With DFT-r2SCAN, we obtain for Ag$_{2}$AuCu [P4/mmm] (remark: doubtful: the cell and its end members may not have kept one structure) an energy of mixing from AuCu3 and AuAg3 in the Pm-3m structure of 64.97 meV/atom.